Calculated properties

compound	symmetry	method	result
ordered NiTeBr₀.₅Cl₀.₅	Pmm2	r²SCAN+rVV10	layer thickness d (between outermost atomic centres) 5.25 Å; stacking period per layer in the parent crystal 7.17 Å; minimum interlayer atom–atom distance 3.68 Å
BaAgSeI	R-3m	r²SCAN+rVV10	layer thickness d (between outermost atomic centres) 11.40 Å; strain ε of the layer when freed from the bulk 0.0 %; stacking period per layer in the parent crystal 14.73 Å; minimum interlayer atom–atom distance 4.30 Å
BaOs₂F₁₂	P-1	r²SCAN+rVV10	layer thickness d (between outermost atomic centres) 7.79 Å; stacking period per layer in the parent crystal 8.66 Å; minimum interlayer atom–atom distance 2.76 Å
Ba₇SrPt₃	Cm	r²SCAN+rVV10	layer thickness d (between outermost atomic centres) 3.37 Å; stacking period per layer in the parent crystal 7.44 Å; minimum interlayer atom–atom distance 4.72 Å
YMnB	P4/nmm	r²SCAN+rVV10	layer thickness d (between outermost atomic centres) 4.78 Å; strain ε of the layer when freed from the bulk -0.8 %; stacking period per layer in the parent crystal 7.94 Å; minimum interlayer atom–atom distance 3.96 Å
C₆H₆CaCl₂N₂O	Pc	r²SCAN+rVV10	layer thickness d (between outermost atomic centres) 11.16 Å; stacking period per layer in the parent crystal 8.15 Å; minimum interlayer atom–atom distance 2.29 Å
CrSe3	P21/c	r²SCAN+rVV10	layer thickness d (between outermost atomic centres) 3.74 Å; stacking period per layer in the parent crystal 6.52 Å; minimum interlayer atom–atom distance 3.68 Å
Co(C₄H₆N₈)(N₃)₂	P-1	r²SCAN+rVV10	layer thickness d (between outermost atomic centres) 2.98 Å; stacking period per layer in the parent crystal 4.00 Å; minimum interlayer atom–atom distance 2.43 Å
CaBiSe₂F	P4/nmm	r²SCAN+rVV10	layer thickness d (between outermost atomic centres) 11.55 Å; strain ε of the layer when freed from the bulk -0.5 %; stacking period per layer in the parent crystal 14.39 Å; minimum interlayer atom–atom distance 3.48 Å
InPS₄	C2/m	r²SCAN+rVV10	layer thickness d (between outermost atomic centres) 3.94 Å; stacking period per layer in the parent crystal 6.09 Å; minimum interlayer atom–atom distance 3.53 Å
Ba₇SrAu₃	Cm	r²SCAN+rVV10	layer thickness d (between outermost atomic centres) 3.50 Å; stacking period per layer in the parent crystal 7.52 Å; minimum interlayer atom–atom distance 4.64 Å
Co(C₂H₈N₂)(C₂O₄)	P-1	r²SCAN+rVV10	layer thickness d (between outermost atomic centres) 2.67 Å; stacking period per layer in the parent crystal 4.08 Å; minimum interlayer atom–atom distance 2.11 Å
Mg₅O₄(OH)₂	P-3m1	r²SCAN+rVV10	layer thickness d (between outermost atomic centres) 13.69 Å; strain ε of the layer when freed from the bulk 0.0 %; stacking period per layer in the parent crystal 14.55 Å; minimum interlayer atom–atom distance 1.92 Å
AuInS₂	Ibam	r²SCAN+rVV10	layer thickness d (between outermost atomic centres) 2.79 Å; stacking period per layer in the parent crystal 4.42 Å; minimum interlayer atom–atom distance 3.38 Å
PbSbSe₂F	P4/nmm	r²SCAN+rVV10	layer thickness d (between outermost atomic centres) 11.19 Å; strain ε of the layer when freed from the bulk -0.4 %; stacking period per layer in the parent crystal 14.24 Å; minimum interlayer atom–atom distance 3.44 Å
ordered GeSe₀.₂₅S₀.₇₅	P-1	r²SCAN+rVV10	layer thickness d (between outermost atomic centres) 2.60 Å; stacking period per layer in the parent crystal 5.33 Å; minimum interlayer atom–atom distance 3.30 Å
AuTe₂Cl	Cmcm	r²SCAN+rVV10	layer thickness d (between outermost atomic centres) 3.62 Å; stacking period per layer in the parent crystal 5.99 Å; minimum interlayer atom–atom distance 3.24 Å
TaSe2	P63mc	r²SCAN+rVV10	layer thickness d (between outermost atomic centres) 3.33 Å; strain ε of the layer when freed from the bulk 0.0 %; stacking period per layer in the parent crystal 6.47 Å; minimum interlayer atom–atom distance 3.71 Å
C12H40As2Mn3N8S8	P-1	r²SCAN+rVV10	layer thickness d (between outermost atomic centres) 12.14 Å; stacking period per layer in the parent crystal 10.32 Å; minimum interlayer atom–atom distance 2.15 Å
Ba₂SrGe	Cmcm	r²SCAN+rVV10	layer thickness d (between outermost atomic centres) 4.01 Å; stacking period per layer in the parent crystal 7.32 Å; minimum interlayer atom–atom distance 4.54 Å
YScC	C2/m	r²SCAN+rVV10	layer thickness d (between outermost atomic centres) 2.80 Å; stacking period per layer in the parent crystal 5.82 Å; minimum interlayer atom–atom distance 3.78 Å
SrCaIrSi	R3m	r²SCAN+rVV10	layer thickness d (between outermost atomic centres) 3.87 Å; strain ε of the layer when freed from the bulk 1.8 %; stacking period per layer in the parent crystal 8.00 Å; minimum interlayer atom–atom distance 4.52 Å
palladium phosphide sulfide (PdPS)	Pbcn	r²SCAN+rVV10	layer thickness d (between outermost atomic centres) 4.14 Å; stacking period per layer in the parent crystal 6.70 Å; minimum interlayer atom–atom distance 3.27 Å
YBiOSe₂	P4/nmm	r²SCAN+rVV10	layer thickness d (between outermost atomic centres) 11.90 Å; strain ε of the layer when freed from the bulk -0.4 %; stacking period per layer in the parent crystal 14.66 Å; minimum interlayer atom–atom distance 3.50 Å
Ag₃NiBr₈	C2/m	r²SCAN+U+rVV10	layer thickness d (between outermost atomic centres) 3.23 Å; stacking period per layer in the parent crystal 6.02 Å; minimum interlayer atom–atom distance 3.44 Å
YbSnBr₄	P2/m	r²SCAN+rVV10	layer thickness d (between outermost atomic centres) 3.30 Å; stacking period per layer in the parent crystal 6.27 Å; minimum interlayer atom–atom distance 3.83 Å
CoV₂S₆	C2/m	r²SCAN+rVV10	layer thickness d (between outermost atomic centres) 3.41 Å; stacking period per layer in the parent crystal 5.80 Å; minimum interlayer atom–atom distance 3.35 Å
Au₂P₂S₆	C2/m	r²SCAN+rVV10	layer thickness d (between outermost atomic centres) 3.64 Å; stacking period per layer in the parent crystal 6.55 Å; minimum interlayer atom–atom distance 3.53 Å
Sr2CaN	Immm	r²SCAN+rVV10	layer thickness d (between outermost atomic centres) 3.48 Å; stacking period per layer in the parent crystal 6.62 Å; minimum interlayer atom–atom distance 4.45 Å
YAlSe₃	Ama2	r²SCAN+rVV10	layer thickness d (between outermost atomic centres) 7.84 Å; stacking period per layer in the parent crystal 10.93 Å; minimum interlayer atom–atom distance 3.72 Å
Mn(PF6)2	P-1	r²SCAN+U+rVV10	layer thickness d (between outermost atomic centres) 6.64 Å; stacking period per layer in the parent crystal 7.77 Å; minimum interlayer atom–atom distance 2.83 Å
monoammine yttrium borohydride (Y(NH₃)(BH₄)₃)	Cmc2₁	r²SCAN+rVV10	layer thickness d (between outermost atomic centres) 6.46 Å; stacking period per layer in the parent crystal 5.78 Å; minimum interlayer atom–atom distance 2.09 Å